Compound & System & Functional & Remark & Energy of the transition state relative to the neutral dangling bond alone, H2 in the gas and a hole at the valence edge of Si [eV] \\
\hline
O₂Si≡Si• centre near the SiO$_{2}$/Si(001) interface, model 2 & 0.9 Å into the amorphous SiO2 from interface 1, total charge +1, reaction: Si-H + H on an anion → bare Si + H2 & HISS & one path at one site in one model; the bonds that change differ from those named; the same calculation in HSE06 missed its lab check & -0.34 \\